r2SCAN+rVV10 predicts that a free-standing 2D crystal of GaInTe2 (space group Pm, #6) (N = 2 layers) (remark: doubtful) has a conduction band minimum below the vacuum level of 4.1 eV. GGA-PBEsol predicts that the (100) surface of GeLi2PbS4 (space group I-42m, #121) (film 6.5 angstroms in thickness) has a conduction band minimum below the vacuum level of 4.3 eV. LAK gives the (11-20) surface of GaInSb2 (space group P3m1, #156) (film 9.1 angstroms in thickness) a conduction band minimum below the vacuum level of 3.7 eV. HSE gives the (010) surface of brookite titania (space group Pbca, #61) (film 9.2 angstroms in thickness) a conduction band minimum below the vacuum level of 4.8 eV. In the lab, TiO2 (rutile, P42/mnm) shows an electron affinity of 4 eV (single crystal, vacuum-reduced n-type, derived using Au work function 4.9 eV, Au Schottky barrier height). GGA-PBE predicts that a sheet of As4Se3S3 (remark: doubtful) has a conduction band minimum below the vacuum level of 3.7 eV. GGA-PBEsol gives the (11-20) surface of CaCuP (space group P63/mmc) (6.0 Å film) a conduction band minimum below the vacuum level of 3.7 eV. GGA-PBE gives a sheet of InGa2Se2S (space group Cm) (2 layers) (remark: doubtful) a conduction band minimum below the vacuum level of 4.0 eV. revPBE gives the (110) surface of Ba2BiIn (space group Amm2, #38) (film 7.2 angstroms in thickness) a conduction band minimum below the vacuum level of 2.5 eV.